Simulation summary

## amorphous Al$_2$O$_3$ with 7.2 OH/nm², bis(ethylcyclopentadienyl)ruthenium adsorbed on a full inhibitor layer of acetic acid (bound by AcOH + OH* → C2H3O2* + H2O; 5.4 per nm²), less one molecule per cell,, supercell area of 1.11 nm²
r2SCAN+rVV10 results
remark: not checked against measurements; includes a rearrangement of the surface; one patch of a glass that a learned potential made; the reference layer relaxed to a lower form; the slab has a lower form
molecular adsorption energy (negative if bound): -0.85 eV

## amorphous SiO$_2$ with 4.1 OH/nm², tricarbonyl(cycloheptatriene)molybdenum adsorbed on a full inhibitor layer of butylphosphonic acid (bound by BuPO3H2 + OH* → PC4H10O3* + H2O; 3.4 per nm²), less one molecule per cell,, supercell area of 1.45 nm²
rev-vdW-DF2//r2SCAN+rVV10 results
remark: not checked against measurements; one patch of a glass that a learned potential made; the slab has a lower form
molecular adsorption energy (negative if bound): -0.58 eV